Computed values

[GGA-PBEsol] low-cristobalite SiO2(101) (single-silanol coverage: 4.9 nm⁻²), band of the symmetric C-H stretch of CH3 bonded to C (4 modes per cell) at the reacting site after the step O-SiMe3* + [AlMe2(OiPr)]2 → O-Al2Me3(OiPr)2* + SiMe4 (earlier: SiMe3(NMe2) binds at O-H and loses NMe2 as HNMe2), supercell cross-section 1.6 nm² (remark: such values missed their lab check in r2SCAN+rVV10; the product may have lower forms): harmonic freq. (intensity-weighted avg.) = 2947 cm-1